tetragonal Ge₅Sn₃ (#115), neutral vacancy on the germanium sublattice (V_{Ge}) (next to 4 Ge), 32 atoms/cell by r²SCAN → N(E) within ~0.4 eV of EF 0.234 states/eV per atom
Sc2Ni3Cu3 (R32) by PET-OMat-S (machine-learned potential) → volume per atom 14 Å³/atom
monoclinic HfS₅Se₃Sn₃ (#6) by r²SCAN+D3(BJ) (remark: doubtful) → hole effective mass (harmonic mean over directions) 0.444 m_e
monoclinic Br₃Pd (#12), 2D sheet, 1 ML by rVV10 → cleavage energy 0.4 J m-2
Mn2Fe5 (P-1), (010) surface, 10.6 Å film by HSE12s → calculated VBM–CBM gap 0.0 eV
tetragonal GeRu₄SnZn₂ (#123), neutral antisite germanium on the zinc sublattice (Ge_{Zn}) (8-fold site), 32 atoms per supercell, pure elements as reference by BEEF-vdW (remark: doubtful: it includes the strain energy of another functional's geometry) → formation energy E_f -0.7 eV
monoclinic C₂TaZr₂ (#15), neutral vacancy on the carbon sublattice (V_{C}), 30 atoms per supercell, pure elements as reference by SevenNet-0 (machine-learned potential) → formation energy E_f 1.6 eV
Ti3Co4Ag (C2/m) by r²SCAN → volume per atom 13 Å³/atom
tetragonal GeLaRu₂Si (100) (#107), film thickness 6.3 Å by GGA-PBEsol → N(E) within ~0.2 eV of EF 0.693 states/eV per atom
tetragonal Ga₂Ge₃N₈Zn₃ (#81), neutral vacancy on the germanium sublattice (V_{Ge}) (site 2 of 2), 32 atoms/cell by r²SCAN+D3(BJ) → M_tot per cell 4 μB, maximum spin magnetic moment on a single atom 0.606 μB
tetragonal Se₄V₅ (#87), lead substitutional on vanadium (Pb_{V}) (7-fold site), 1 of 15 replaced by GGA-PBEsol → ΔE_sub 4.5 eV
tetragonal BIrNSr (100) (#129), film thickness 16.9 Å by r²SCAN → surface energy σ 1.6 J m-2
HfTiN2 (Pmmn), (010) surface, 6.6 Å film by r²SCAN → work function Φ 2.3 eV
Ca5Mg (P-6m2), (11-20) surface, 7.6 Å film by AM05 (remark: doubtful) → N(E) within ~0.2 eV of EF 0.741 states/eV per atom
trigonal AlAs₄In₅N₂ (#156), silicon substitutional on arsenic (Si_{As}) (site 1 of 4), 1 of 12 replaced by BLYP → N(E) within ~0.4 eV of EF 0.135 states/eV per atom
monoclinic Al₂Ca₃Pt₇ (#12), neutral vacancy on the calcium sublattice (V_{Ca}) (20-fold site), 36 atoms per supercell, pure elements as reference by r²SCAN+SOC (remark: doubtful: it includes the strain energy of another functional's geometry) → formation energy E_f 2.6 eV
Sb₅Sc₄Ti, slab cut parallel to the (001) plane, parent-cubic {100} orientation, thickness of about 14 Å, with replacement of the outermost scandium by zirconium by HSE → work function Φ 3.8 eV
trigonal La₂O₃Y (#164), neutral vacancy on the lanthanum sublattice (V_{La}), 24 atoms/cell by BEEF-vdW → N(E) within ~0.4 eV of EF 0.421 states/eV per atom
hexagonal Hf₄InMgN₂ (#187) by GGA-PBEsol → second-order elastic constant C33 211.7 GPa, second-order elastic constant C44 82.13 GPa, ν_VRH 0.242, polycrystalline longitudinal elastic wave velocity vl 4.751 km/s, vt (polycrystal) 2.773 km/s, θD from the mean sound velocity 358.4 K
MgO₃Si post-perovskite, arsenic substitutional on silicon (As_{Si}), 1 of 12 replaced by MGGAC → M_tot per cell 1.004 μB, maximum spin magnetic moment on a single atom 0.305 μB
orthorhombic AgMg₅Zn₂ (#69), neutral vacancy on the magnesium sublattice (V_{Mg}) (14-fold site), 32 atoms per supercell, pure elements as reference by HSE (remark: doubtful: it includes the strain energy of another functional's geometry) → formation energy E_f 1.2 eV
cubic InNiTiZn (110) (#216), film thickness 8.7 Å by WC → calculated VBM–CBM gap 0.0 eV
tetragonal GaReSi (110) (#129), film thickness 4.5 Å by HSEsol → calculated VBM–CBM gap 0.0 eV
hexagonal IrLuSn (10-10) (#189), film thickness 19.3 Å by PET-OMAD-S (machine-learned potential) → surface energy σ 1.6 J m-2